{"compound": "Fe3N (triiron nitride)", "space_group": "P-6m2, no. 187", "measured": "Fe3N (ε, P6322): bulk modulus = 172 GPa", "method": "PBEsol", "B0 [GPa]": 245}
{"compound": "BaCaBi", "space_group": "P4/nmm, no. 129", "method": "r2SCAN", "enthalpy of formation [eV atom⁻¹]": -0.9}
{"compound": "MoReS2Te2", "space_group": "Cm, no. 8", "system": "+3.6% [001]/[010] shear strain", "method": "r2SCAN", "electronic density of states near the Fermi level (within about 0.4 eV) [states/eV per atom]": 0.236}
{"compound": "Lu6Te2S", "space_group": "C2/m, no. 12", "method": "PBEsol", "electronic density of states near the Fermi level (within about 0.2 eV) [states/eV per atom]": 1.061}
{"compound": "Cs2MgSi", "space_group": "Cmcm, no. 63", "method": "PBEsol", "frequency of the lowest Γ-point optical mode (negative values denote imaginary frequencies) [cm^-1]": 36.16}
{"compound": "TiW2TaCo8", "space_group": "P3m1, no. 156", "method": "r2SCAN", "magnetic moment per atom [μB per atom]": 1.2}
{"compound": "LaFe2Si2N", "space_group": "Cmmm", "method": "PBEsol", "remark": "not the ground state", "volumetric mass density [g/cm³]": 6.573, "average nearest-neighbour interatomic distance [Å]": 2.223, "a-axis length [Å]": 5.515, "cell length b [Å]": 5.612, "unit-cell parameter c [Å]": 5.237, "average of the 2 shortest interatomic distances from the Fe site [Å]": 1.967}
{"compound": "VMoSe4", "space_group": "Cm", "method": "rVV10", "enthalpy of formation [eV atom⁻¹]": -0.6}